First-principles data

PBE gives the (100) face of monoclinic ordered Mg₀.₆Zn₀.₄O [C2/m] (thickness t = 17.5 Å) a work function φ of 5.15 eV.
PBE+D3(BJ) predicts that a freestanding sheet of orthorhombic Cu₂WP₂Cl₂ [Fmm2] (3-layer stack) (remark: doubtful) has a work function φ of 3.89 eV.
PBEsol predicts that the (010) face of orthorhombic PtPdSi₂ [Pmc2₁] (thickness t = 18.2 Å) has a work function φ of 4.86 eV.
PBE predicts that the (001) face of orthorhombic ordered Zr₀.₂Ti₀.₈N [Immm] (thickness t = 22.9 Å) has a work function φ of 3.00 eV.
PBE predicts that the (110) face of cubic YPdGe [F-43m] (thickness t = 9.1 Å) has a work function φ of 3.25 eV.
PBE gives a freestanding sheet of trigonal PtSTe [P3m1] (4-layer stack) (remark: doubtful) a work function φ of 3.94 eV.
LDA gives a neutral V_Se center in a sheet of HfSe₂ (simulation box of 36 atoms) a work function φ of 5.05 eV.
PBE predicts that the (100) surface of Al2Cu [C2/m] (20.1 Å film) has a work function φ of 4.19 eV.
PBEsol predicts that a sheet of ZrSnS2Te2 has a work function φ of 5.41 eV.
LDA gives the (001) surface of ScZn2 [I41/amd] (11.8 Å film) a work function φ of 3.62 eV.
PBEsol predicts that the (110) surface of TiTaNb2C4 [P4mm] (8.8 Å film) has a work function φ of 3.69 eV.
r2SCAN+D3(BJ)-ATM gives the (100) face of orthorhombic Nb₂MoN₃ [Cmcm] (thickness t = 8.8 Å) a work function φ of 3.93 eV.